Simulation summary

DFT (r2SCAN) gives hexagonal GaPtMn a magnetisation with spins free to turn of 0.94 T and a lead of the lowest order, collinear or not, over parallel spins of 4 meV per magnetic atom.
r²SCAN+U gives rhombohedral Fe3O8 (#166) a magnetisation with spins free to turn of 0.24 T and a net moment per magnetic atom with spins free to turn of 0.83 μB.